[LDA] ordered W₀.₂₅Mo₀.₇₅Se₂ (Imm2): hole effective mass (harmonic mean over directions) = 0.946 m₀
[r2SCAN] Mn2GaAl (Pmmm), spins alternating (001) planes (remark: doubtful: it includes the strain energy of another functional's geometry): energy relative to the FM-initialized state = 185.2 meV per Mn atom
[WC] Pd3Ag2Cu7 (P-4m2) (remark: doubtful): density of electronic states g(E) within roughly 0.4 eV on either side of the Fermi level = 0.345 states/eV per atom
[PBEsol] Ir-Co compound IrCo₅ (Cmmm), -3% [100] uniaxial strain: magnetic moment per atom = 1.32 μB per atom
[LDA] RhCo (Cmmm): E_form = 0.31 eV per atom
[PBE] Ge2SiN4 (Imma), -1% biaxial strain in the (001) plane: lattice constant a = 5.678 angstrom, unit-cell parameter b = 5.707 angstrom, lattice parameter c = 8.203 angstrom, volumetric mass density = 5.731 g/cc, mean nearest-neighbour distance = 1.906 angstrom, minimum first-shell distance around Ge = 1.881 angstrom
[PBE+D3(BJ)] Sb2OTe2 (P4/nmm): E_form = -0.39 eV per atom
[HSE06] cobalt bromide CoBr₂, 2D form: electron affinity (EA) = 3.89 eV
[PBEsol] MgScGe2 (Amm2), -1.6% biaxial strain in the (001) plane: lattice constant a = 3.686 angstrom, unit-cell parameter b = 3.976 angstrom, lattice parameter c = 10.05 angstrom, volumetric mass density = 4.836 g/cc, mean nearest-neighbour distance = 2.651 angstrom, minimum first-shell distance around Sc = 2.746 angstrom
[LDA] γ-MoNi₃, under +1.5% shear between [010] and [001]: density of electronic states g(E) within roughly 0.2 eV on either side of the Fermi level = 0.778 states/eV per atom
[PBEsol] HfSnO2S2 (Cmmm), at 16 GPa: mean atomic volume = 15.0 A^3/atom
[PW91] TaP (P-6m2), -2.25% biaxial strain in the (11-20) plane: mean atomic volume = 15.6 A^3/atom
[PBE] β-cristobalite SiO₂ (I4̄2d), +1% biaxial strain parallel to (001), zero out-of-plane strain: static k value = 3.9 [measured: unstrained SiO2 (amorphous, vitreous silica): static permittivity = 3.8 (293 K)]
[PBE] HfTaNbN3 (Imm2): d_max from N to its first coordination shell = 2.378 angstrom
[r2SCAN] Ag-In-Bi compound Ag₃In₃Bi₂ (Pm), (001) in-plane biaxial strain of -2%: computed band gap Eg = 0.00 eV
[r2SCAN] PbGeSbAs (R3m): density of electronic states g(E) within roughly 0.2 eV on either side of the Fermi level = 0.326 states/eV per atom, average band velocity magnitude at EF = 10.37 10⁵ m/s